Within DFT (PBE), hexagonal Rb2OsO5 (rubidium osmium oxide) in P6_3/mmc is found to have a net magnetic moment μ of 0.00 Bohr magnetons per atom.
hexagonal Ni2MnS3 (nickel manganese sulfide) in P6_3/mcm was studied in DFT (r2SCAN), where its energy change from FM to the most stable non-FM ordering equals -132 meV per magnetic atom.